| formula | symmetry | method | result |
|---|---|---|---|
| CaGe4O9 | C2 | r2SCAN meta-GGA | electronic contribution to the dielectric constant 3.27; ionic contribution to the dielectric constant 8.37; real part of the refractive index 1.81; n_max − n_min 0.030; reflectivity below the band gap 0.083; electronic polarizability volume 17.5 Å³ per formula unit |
| Ca3Co2O6 | C2/c | r²SCAN+U and HSE06 | electronic contribution to the dielectric constant 4.70; ionic contribution to the dielectric constant 12.7; real part of the refractive index 2.17; n_max − n_min 0.370; reflectivity below the band gap 0.136; electronic polarizability volume 16.2 Å³ per formula unit |
| Na2BeF4 | P2_1/c | HSE06 hybrid DFT | electronic contribution to the dielectric constant 1.72; real part of the refractive index 1.31; n_max − n_min 0.003; reflectivity below the band gap 0.018; electronic polarizability volume 3.92 Å³ per formula unit |
| KH4F5 | I4_1/a | r2SCAN meta-GGA | electronic contribution to the dielectric constant 1.67; ionic contribution to the dielectric constant 2.10; real part of the refractive index 1.29; n_max − n_min 0.005; reflectivity below the band gap 0.016; electronic polarizability volume 5.41 Å³ per formula unit |
| La(SeO3)F | P-1 | HSE06 hybrid DFT | electronic contribution to the dielectric constant 2.68; real part of the refractive index 1.64; n_max − n_min 0.195; reflectivity below the band gap 0.058; electronic polarizability volume 9.89 Å³ per formula unit |
| Cu2Ga2Te3S | C2 | r²SCAN and r²SCAN+rVV10 | electronic contribution to the dielectric constant 10.7; ionic contribution to the dielectric constant 2.18; real part of the refractive index 3.27; n_max − n_min 0.063; reflectivity below the band gap 0.282; electronic polarizability volume 35.8 Å³ per formula unit |